DFT results

1. LiLaTiO₄(100) surface (space group No. 129), 7.5 Å thick: PBE E_surf 0.8 J/m2
2. GaAlNP (space group No. 156), neutral V_N defect (next to 1 Al and 3 Ga), 36-atom supercell: LDA (remark: doubtful) total magnetization of the cell 0.376 μB, largest single-site spin moment (m_max) 0.075 μB
3. HfSnTe₃S (space group No. 6), freestanding sheet, 2L: PBE+D3(BJ) nearest-neighbor distance averaged over all atoms 2.747 angstrom, thickness excluding van der Waals radii 10.02 angstrom, average interlayer distance d 6.490 angstrom
4. InGaAl₂As₂Sb₂ (space group No. 6): r²SCAN Hill shear modulus 32.02 GPa, modulus of elasticity (Hill average) 80.98 GPa, ω_max(Γ) of the simulation cell 345.8 cm^-1, energy relative to the composition-weighted average of InAlAsSb and GaAlAsSb in their Pm forms 35.17 meV per atom, Hill-averaged Poisson ratio 0.264, empirical-model Hv 4.836 GPa
5. Si₃GeSn₂(010) surface (space group No. 8), 6.2 Å thick hydrogen-passivated film: PET-OMAD-S (machine-learned potential) surface formation energy with respect to the bulk and H₂ molecules 0.215 J/m2
6. Fe₃Co₂Ni(010) surface (space group No. 65), 17.5 Å thick: PBE density of electronic states g(E) within roughly 0.2 eV on either side of the Fermi level 0.981 states/eV per atom, spin polarization near the Fermi level -69.77 %, largest single-site spin moment (m_max) 2.937 μB
7. ZrSn₂GeO₈ (space group No. 82): PBE D_calc 6.491 g/cm^3, nearest-neighbor distance averaged over all atoms 1.949 angstrom, cell length a 5.033 angstrom, lattice constant c 10.69 angstrom, average bond length from Zr to its 4 closest atoms 2.089 angstrom, average bond length from Sn to its 4 closest atoms 2.113 angstrom
8. GeSi₄C₅ (space group No. 156): TPSS theoretical maximum bandgap in the neighbourhood of the Fermi energy 1.511 eV, theoretical E_gap (HOMO-LUMO) 1.511 eV